| crystal | space group | system | method | remark | energy barrier E_b [eV] |
|---|---|---|---|---|---|
| Ru (ruthenium) | P6_3/mmc | vacancy-mediated jump of one Zn solute atom into an adjacent vacant Ru site, jump vector (1, 1, 0) in fractional coordinates, jump length 2.7 Å | PBEsol | not checked against measurements | 0.92 |
| Cu | Fm-3m | jump of one solute Ni atom into a neighboring Cu vacancy, 2.53 Å jump with fractional vector 0, 0.5, 0.5 | PBEsol | not checked against measurements | 1.02 |